## B2 iron rhodium (No. 221), neutral Rh vacancy (V<sub>Rh</sub>), Rh-rich regime
r2SCAN meta-GGA results
defect formation enthalpy ΔH<sub>f</sub>: 1.73 eV

## LiRh2O4 (Fd-3m), (111) surface
r2SCAN meta-GGA results
vacuum work function: 4.02 eV

## orthorhombic scandium tantalate (ScTaO<sub>4</sub>) (No. 65)
r2SCAN meta-GGA results
ΔE<sub>f</sub>: -3.43 eV/atom

## monoclinic AgInNaO<sub>4</sub>Sc (No. 11)
DD-RSH-CAM with spin-orbit coupling results
computed difference between the lowest direct and fundamental band gaps (E<sub>dir</sub> − E<sub>g</sub>) in DD-RSH-CAM: 0.04 eV

## Cd2ZnBeTe4 (I-4)
DFT (PBEsol) results
mass per unit volume: 5.79 g/cm3
formation energy ΔE<sub>cp</sub> relative to the most competing phases: 12 meV/atom

## triclinic Al<sub>16</sub>Ga<sub>8</sub>In<sub>7</sub>IrO<sub>48</sub> (No. 1)
r2SCAN meta-GGA results
ΔE<sub>f</sub>: -2.52 eV/atom

## monoclinic AsLaO<sub>3</sub> (No. 11), (110) slab
band alignment in G0W0 (on r2SCAN's bands) results
ionisation energy of the most stable surface (G₀W₀): 6.75 eV
EA (G0W0, most stable surface): 2.02 eV

## tetragonal Si<sub>11</sub>TeY<sub>16</sub> (No. 81)
r2SCAN meta-GGA results
bulk modulus B: 71 GPa